First-principles data

When C4 Ta2 U1 W1 (space group P6_3/mmc, #194) is calculated with r²SCAN, the density ρ is 14.82 g/cm³, the energy relative to competing phases is 100 meV/atom, the atomization energy per atom is 7.91 eV/atom and the DOS at the Fermi level is 0.38 per eV per atom.
When N5 V4 Zr1 (space group R-3m, #166) (no spin) is calculated with GGA-PBE, the density ρ is 6.46 g/cm³, the atomization energy per atom is 6.47 eV/atom and the DOS at the Fermi level is 0.70 per eV per atom.
When Ba3 Fe2 O7 (space group Cmce, #64) is calculated with r2SCAN+U, the density ρ is 6.24 g/cm³.
When Ca2 N4 Ti1 Zn2 (space group R-3m, #166) is calculated with r²SCAN, the density ρ is 4.86 g/cm³, the energy relative to competing phases is 77 meV/atom and the atomization energy per atom is 4.39 eV/atom.
We ran GGA-PBE on Al3 Au2 La1 (space group P6/mmm, #191) and found that its density ρ is 8.50 g/cm³, its energy relative to competing phases is 25 meV/atom, its atomization energy per atom is 4.10 eV/atom and its DOS at the Fermi level is 0.31 per eV per atom.
We ran r2SCAN+rVV10 on Cl1 Rh1 Te1 (space group P-3m1, #164) and found that its density ρ is 6.32 g/cm³ and its atomization energy per atom is 3.90 eV/atom.
When Eu1 Na1 O4 Ti1 (space group P4/nmm, #129) is calculated with r²SCAN, the density ρ is 5.38 g/cm³ and the atomization energy per atom is 5.75 eV/atom.
We ran r2SCAN+U+rVV10 on Br4 Fe3 N1 (space group P1, #1) and found that its density ρ is 4.55 g/cm³.